Crystal; Symmetry; Functional; net magnetization μ₀M with unconstrained spin directions [T]; Energy gain of the most stable spin configuration, collinear or otherwise, over ferromagnetic alignment [meV per magnetic atom]
calcium vanadium oxide (CaVO2); No. 166; r2SCAN+U; 0.00; 136
yttrium manganese silicide (YMn2Si2); No. 139; r2SCAN meta-GGA; 0.00; 146
magnesium manganese nitride (MgMnN2); No. 166; r2SCAN meta-GGA; 0.00; 40